We ran r²SCAN on RhPdTeO6 (#163) and found that its bulk-to-shear modulus ratio is 2.91, its P-wave velocity VP is 5.63 km/s, its transverse sound velocity is 2.73 km/s, its average speed of sound is 3.07 km/s, its θD is 407 K and its minimum lattice thermal conductivity is 1.2 W/m-K.
When PtAg2NaBr8 (#10) is calculated with r2SCAN+rVV10, the magnetization M is 0.00 μ_B/atom.